Computed values

At the OFR2 level, LaRhPdSbAs (P4/nmm) (-4.5% biaxial strain in the (001) plane) (remark: doubtful) shows a density of states within about 0.2 eV of the Fermi level of 0.439 states/eV per atom. According to WC, eta-AuSn₄ (Ccce) (+1% strain applied along the [010] axis) has a calculated band gap of 0.0 eV. At the DFT (r2SCAN) level, Ag₃Al₅ (Pmmm) shows a density of states within about 0.2 eV of the Fermi level of 0.338 states/eV per atom. At the PET-OMat-S (machine-learned potential) level, AgAl₂LiTe₄ (I4̄) shows an elastic constant C44 of 20.57 GPa, a Poisson's ratio (Hill average) of 0.311, a longitudinal speed of sound in a polycrystal of 3.432 km/s, a transverse speed of sound in a polycrystal of 1.796 km/s and an elastic Debye temperature of 190.4 K. According to HSE06+D3, CFN (Imm2) has a density of 1.465 g/cm³, a mean distance to the nearest neighbour of 1.188 Å, a lattice constant b of 4.410 Å, a lattice constant c of 5.428 Å and a mean distance from the F site to its first shell of neighbours of 1.257 Å. According to DFT-PBEsol, Co₅Ge₆NiZr (Cmm2) has a magnetic moment of 0.0 μB/atom. According to PBEsol+DMFT, Fe₃O₉ScSr₂ (P3̄m1) (in the unit cell of Sr₂LaFe₃O₉) has a largest lasting moment of a d shell in the paramagnet of 4.099 μB and a largest instantaneous moment of a d shell of 4.208 μB. At the r2SCAN+D4 level, Hg₂SiTe₄ (I4̄2m) shows a volume of 34 Å³/atom.